At the LAK + defect scattering theory level, substitutional Al on the Si site in niobium disilicide (P6₂22) (remark: not checked against measurements) shows an orientationally averaged specific residual resistivity (dilute limit) of 5.67 μΩ cm per at.%.